DFT results

Formula & Symmetry & Case & Functional & Defect formation enthalpy ΔH$_{f}$ [eV] \\
\hline
Ti-Nb-W-Ru compound TiNbWRu & Pmmm & neutral $\mathrm{Ru_{W}}$ center, relative to the pure elements, supercell of 32 atoms & DFT (PBEsol) & -1.05 \\